DFT results

Co7Pt3 in C2/m / r2SCAN / density: 13.32 g/cm³ / energy above competing phases: 41 meV/atom / cohesive energy: 5.09 eV/atom / states at Fermi level: 0.70 per eV per atom
DyCuOSe in #129 / HSE06 (remark: 4f levels left out) / calculated least direct gap: 2.38 eV
B15AsSe16 in #8 / r2SCAN+D4 / net magnetic moment: 0.0 μB per atom
Pd15P2 in R-3 / r2SCAN / calculated band gap: 0.0 eV